Computed values

Crystal; Space group; Case; Method; Remark; Result
amorphous HfO2 with 6.7 OH per nm²; -; band of the O-H stretch of OH bonded to two Hf (one mode per cell) at the reacting site after the step O-H* + MoO2Cl2 → O-MoO2Cl* + HCl, 1.2 nm² cell; DFT (PBEsol); "not checked against measurements; one small patch, and a learned potential made the glass; the product may have lower forms"; integrated IR absorption intensity per cell, polarised along the surface normal 24 km/mol
SiO2(101) (α-cristobalite, 4.9 single silanols/nm²); -; reaction O-H* + Pd(acac)2 → O-Pd(acac)* + Hacac (first ligand exchange), A_cell = 1.63 nm²; r2SCAN+rVV10; -; "position of the slab's highest filled level on the vacuum scale prior to the reaction step -8.31 eV; E_LUMO − E_vac of the slab before reaction -1.60 eV; transition-state shift in the cell's outward dipole with respect to the surface before the reaction step 0.52 e Å; Hirshfeld partial charge of the reacting H at the TS 0.10 e"
GaN(000-1):H; -; "reaction B(C2H5)3(g) + H* → B(C2H5)2* + C2H6(g) (exchange with a surface group; the molecule's C atom bonds to the surface group's H atom, and the rest of the molecule stays on the surface) at a surface N atom, 75% H coverage of the top-layer atoms, lateral cell area 1.05 nm²"; r2SCAN+rVV10; -; "transition-state interatomic distance of the C–H bond made in the reaction 1.39 angstrom; TS bond length of the B–C bond that is cleaved 1.81 angstrom; TS bond length of the N–H bond that is cleaved 1.39 angstrom; lower limit of the transition-state imaginary frequency 1179 1/cm"
SiFI2* scission to SiI2* + F* on Si-terminated ZrSi2 (021) (axis convention c < a < b); -; -; r2SCAN+rVV10//rev-vdW-DF2; not checked against measurements; reaction energy at infinite separation of the adsorbed species -0.26 eV
perovskite SrTiO3 with 1 Sr replaced by Nd and 1 Ti by Al in a supercell of 8 formula units; -; one SQS supercell relaxed to zero stress, P1 symmetry; r2SCAN+rVV10; "not checked against measurements; 4f levels left out"; "fractional contribution of oxygen to the valence band edge 0.97; fractional contribution of titanium to the conduction band edge 0.94"
AlN; -; osmium on the aluminum site, N↑ − N↓ equivalent to 1 μB at q = 0 and 2 μB at q = -1; hybrid DFT (HSE06); such values missed their lab check; "free-to-bound emission linewidth at 0 K (electron capture in charge state 0) 0.51 eV; emission FWHM at 0 K for hole capture in charge state -1 0.51 eV"
interstitial H near the interface of SiO2 on relaxed Si0.25Ge0.75(001); -; 1.2 Å into the amorphous SiO2 from interface 2, bonded to 1 Ge at charge +1, bonded to 1 Si at charge -1, Fermi level at the VBM of Si0.25Ge0.75, against H2 molecules; DFT (r2SCAN); "one site in one model; its rebonding leaves an atom further out short of a bond; not checked against measurements"; E_f (q = 0) 1.21 eV
Hf/Au(111) (single adatom); -; -; r2SCAN+rVV10; "this method missed its lab check on barriers; the adatom is metastable, as it's lower once it enters or rearranges the surface"; "hopping barrier along the easiest diffusion direction 0.084 eV; activation barrier for atomic exchange between the adatom and the surface layer 0.230 eV"
dissociation of adsorbed CHCF into adsorbed CCF and H on Ir(100); -; -; RPBE//rev-vdW-DF2; not checked against measurements; reaction energy at infinite separation of the adsorbed species 0.50 eV
interstitial N atom at the Σ5 (310)[001] symmetric tilt boundary of fluorite-structured NiSi2; -; one solute per 0.92 nm² of boundary area; DFT (PBEsol); "not checked against measurements; may depend strongly on the coverage; the fracture surfaces are metastable; the cut leaves faces that lie above the crystal's plain ones"; ΔW_sep per solute atom (Rice-Wang), solute at the most stable site of either fracture surface, negative for embrittlement -1.01 eV
MgO; -; complex of nitrogen on the oxygen site and gallium on the magnesium site, lowest formation energy configuration for each q; DD-r2SCAN; "the supercell may bias an open shell's anisotropy; not checked against measurements"; "minimum dE_f/dε over defect orientations for biaxial tensile strain in the (001) plane, q = +1, EF at the VBM -47 meV/%; maximum dE_f/dε over defect orientations for biaxial tensile strain in the (001) plane, q = +1, EF at the VBM -25 meV/%; strain sensitivity of the defect formation energy under [110] uniaxial tensile stress, signed minimum over orientations (q = +1, Fermi level at VBM) -57 meV/%; strain coefficient of the formation energy (tension positive) for uniaxial loading along [110] with free lateral relaxation, most positive over orientations, charge +1, Fermi level at EV 13 meV/%"
free-standing (101) slab of tetragonal (P42/nmc) Hf0.5Zr0.5O2 with 6 cation layers; -; indexed on a 3.6 × 3.6 × 5.2 Å cell, Hf and Zr in alternate planes, with 2 H2O taken up on each face, doped with 1 Si for Hf per 45 Å² cell, dopants in the second cation layer at the face with the higher vacuum level before doping; r2SCAN on r2SCAN+rVV10 geometries; the same calculation in r2SCAN+rVV10 missed its lab check; E_seg (vs. middle of the slab, negative = favorable) -0.421 eV per Si
InP; -; complex of phosphorus on the indium site and phosphorus on the indium site, charge -1, spin 1/2, about C1 symmetry, nucleus: In with 4 P at 2.54 to 2.66 Å, 4.39 Å from the atom with the most spin; r2SCAN on HSE06 geometries; this charge is never the stable one; Voronoi atomic spin population ρ 0.032 electrons
N on O's site in amorphous In-Ga-Zn oxide (In:Ga:Zn = 5:1:3); -; at an O site originally bonded to Zn at 1.91 Å, Zn at 1.99 Å, In at 2.25 Å; hybrid DFT (HSE06); "a learned potential made the glass; not checked against measurements, and a related check on crystals missed; the RPA puts such levels lower in energy; one site in one model"; (+/-) transition level below the conduction band 0.30 eV
bare buckled-dimer Ge(100)-p(2×2) + Cl (4.7 nm⁻²); -; recoil ejection of Cl from the surface, 1.28 nm² slab at 0 K, outermost Cl launched along the outward normal, 1 bond to substrate Ge; r2SCAN molecular dynamics; this method missed its lab check on differences between elements' cohesive energies; "threshold recoil energy 3.97 eV; recoil threshold energy normalised by the frozen-atom removal energy 1.12"
the reactant complex of the gas-phase ligand exchange Hf(CH3)I3 + Al(CH3)3 → Hf(CH3)2I2 + Al(CH3)2I; -; singlet; ωB97X-D3(BJ); -; "Al-I bond distance (bond that forms during the reaction) 4.51 angstrom; Mayer bond order of the new Al–I bond made by the reaction 0.00"
adsorbed Al(CH2CHCH2)(N(CH3)2)2 on Ni2Al3(10-11) with Al termination; -; -; rev-vdW-DF2; this method missed its lab check; "adsorption energy E_ads (negative = bound) -3.43 eV; formation energy relative to Al(s), CH4(g), NH3(g) and H2(g) 3.24 eV"
F-terminated Si(100)-(2×1) (one F per dimer atom); -; "etch step (*Si)2(*SiF)SiF → the surface without it + SiF2(g) (SiF2 leaving, with its neighbour's F; biaxially strained by -2%), A_cell = 1.14 nm²"; RPBE//r2SCAN+rVV10; "r2SCAN+rVV10 missed its lab check on barriers; for the first to leave a perfect terrace; the products lie above the transition state; the saddle covers only part of the step"; "ΔE‡ 1.98 eV; overall energy barrier (largest increase from any state to a subsequent one, including desorption) 3.27 eV"
rutile SnO2; -; complex of tantalum on the tin site and aluminum on the tin site, charge +1, spin 1/2, about Cs symmetry, nucleus: Sn with 6 O at 2.01 to 2.21 Å, 2.21 Å from the atom with the most spin; PBEsol on HSE06 geometries; the isotropic part lacks core polarization; "¹¹⁹Sn isotropic hyperfine parameter 118 MHz; anisotropic ¹¹⁹Sn hyperfine coupling constant b (A∥ = a + 2b) 3.21 MHz"
Ni(iPr-dad)2 adsorbed on Ni(111); -; iPr-dad: 1,4-diisopropyl-1,4-diazabutadiene; optB88-vdW//rev-vdW-DF2; the same calculation in rev-vdW-DF2 missed its lab check; adsorption energy E_ads (negative = bound) -3.04 eV
F_O in amorphous In-Ga-Zn-O (In:Ga:Zn = 3:1:2); -; fourfold oxygen site, In–O bonds of 2.08, 2.16, 2.20 and 2.28 Å before substitution, εF at the CBM, ½F2 and ½O2 as references; DD-PBE0; "a learned potential made the glass; not checked against measurements; one site in one model"; E_f (q = +1) -0.41 eV
Ru(acac)3* → Ru(CH3C(O)CHC(CH2)O)(acac)2* + H* step on ruthenium (0001) bearing 5.7 adsorbed CO per nm²; -; 1.59 nm² cell, acac: acetylacetonate; harmonic transition-state theory on optB88-vdW//rev-vdW-DF2; "the same calculation in rev-vdW-DF2 missed its lab check on clean surfaces' barriers; may be too fast, as any rise to the separated fragments isn't counted"; "log10 of the forward rate coefficient in s⁻¹ at 200 °C 10.5; log10 of the forward rate coefficient in s⁻¹ at 300 °C 10.9; log10 of the forward rate coefficient in s⁻¹ at 400 °C 11.2"
Al(CH3CH(CH2)CH3)2(Me-amd) adsorbed on Al/Cu-terminated η2-CuAl(001) (axes b < c < a); -; Me-amd: N,N'-dimethylacetamidinate; optB88-vdW//rev-vdW-DF2; "the same calculation in rev-vdW-DF2 missed its lab check on binding energies; some starts fell apart, so it may be short-lived"; "harmonic ΔG_ads at 200 °C, 10 Pa -0.51 eV; harmonic ΔG_ads at 300 °C, 10 Pa -0.13 eV; harmonic ΔG_ads at 400 °C, 10 Pa 0.23 eV"
HfZrO4; Pc; Sc on Hf's site next to Y on Hf's site, polar orthorhombic phase, Hf and Zr in alternate (001) planes, charge -1, spin 1/2, about C1 symmetry; DD-PBE0 on HSE06 geometries; this charge is never the stable one; "integrated spin density summed over all Hf sites 0.00 electrons; integrated spin density summed over all O sites 1.03 electrons; integrated spin density summed over all Sc sites -0.02 electrons; integrated spin density summed over all Y sites 0.01 electrons; integrated spin density summed over all Zr sites -0.01 electrons"